Simulation summary

| compound | symmetry | case | functional | density of states within about 0.4 eV of the Fermi energy [states/eV per atom] |
|---|---|---|---|---|
| PtPdAg14 | Amm2 | neutral Ag vacancy (site 4 of 7), 32-atom cell | r²SCAN+SOC | 0.302 |